Interstitial S in Ni2Si (space group Pnma) (another low site, S next to 4 Ni and 2 Si, host Si displaced off the lattice sites, 1.04 Å from the nearest ideal Si site) was studied in r2SCAN, where its shortest S-Ni distance equals 2.03 Å and its shortest S-Si distance equals 2.05 Å.